BiRhSe (P213): calculated and measured properties

Density
- calculated, HSE06 hybrid DFT: 10.42 g/cm³
- calculated, DFT (PBEsol): 10.48 g/cm³
- calculated, r2SCAN+rVV10: 10.32 g/cm³
- calculated, r2SCAN meta-GGA: 10.19 g/cm³
- lab: 10.47 g/cm³ (pyrite type, 298 K, ordered, X-ray density)

Lattice constant a
- calculated, HSE06 hybrid DFT: 6.292 Å
- calculated, r2SCAN meta-GGA: 6.34 Å
- lab: 6.283 Å (pyrite type, 298 K, ordered)